compound & symmetry & system & method & remark & normal stress σ along the in-plane [010] direction at the highest point of the stress-strain curve (σ > 0 in tension) [GPa] & in-plane normal stress component orthogonal to [010] at the stress maximum (positive if tensile) [GPa] & shortest Si–C bond length at peak stress among bonds present in the unstrained crystal [Å] & largest separation of initially neighbouring silicon and carbon atoms at the highest stress reached [Å] \\
\hline
cubic SiC & F-43m & uniaxial strain εzz, z ⊥ (100), εxx = εyy = εxy = 0 & r2SCAN & past the first instability in r2SCAN & 3.24 & 3.24 & 2.14 & 2.14 \\